| compound | system | method | remark | adsorption energy before reaction (negative if bound) [eV] |
|---|---|---|---|---|
| α-cristobalite SiO2(101) with a surface NH2 density of 4.9 nm⁻² | etch step (*O)3Si(NH2) + HCl(g) → (*O)2SiCl(NH2) + *OH (HCl breaking the Si-O back bond), 1.63 nm² cell | rev-vdW-DF2//r²SCAN+rVV10 | not checked against measurements; a proton is already shared or passed in the adsorbed state; the surface is metastable, as it has a lower form | -0.70 |